We ran r²SCAN on A15 V3Au and found that its mass density is 10.25 g/cc, its average nearest-neighbor distance is 2.491 Å, its lattice parameter a is 4.840 Å and its average distance from the Au site to its 12 nearest neighbors is 2.706 Å. Experiment gives V3Au (Pm-3n) a = 4.883 Å (A15).
When Sc5Nb2O12 in C2/m, #12 is calculated with PBEsol, the volume is 11 Å³/atom.